Computed values

| Crystal | Space group | System | Theory | DOS near E_F (about ±0.4 eV) [states/eV per atom] |
|---|---|---|---|---|
| Y4TaN5 | I4 | As substituting for N (6-fold site), 1 of 20 replaced | PBEsol | 0.231 |
| Au8Ag3Ga2 | Cmmm | neutral Ag vacancy (12-fold site), 26-atom cell | HSE06 | 0.271 |